Computed values

Q: What does r2SCAN give for tetragonal CaCoGe₂Mn (I-4m2, No. 119)?
A: The spontaneous magnetization is 0.31 T and the spin polarization ratio at the Fermi level is 8 %.

Task: estimate the r2SCAN result for hexagonal BFeTa (P-62m, No. 189).
Answer: spontaneous magnetization 0.12 T and spin polarization ratio at the Fermi level 28 %

Task: estimate the r2SCAN+rVV10 result for monoclinic CrNbSSe₄ (P2₁/m, No. 11).
Answer: spontaneous magnetization 0.23 T and spin polarization ratio at the Fermi level 29 %

Q: What does r2SCAN give for orthorhombic Ge₂La₃Ni (Pnma, No. 62)?
A: The spontaneous magnetization is 0.067 T and the spin polarization ratio at the Fermi level is 51 %.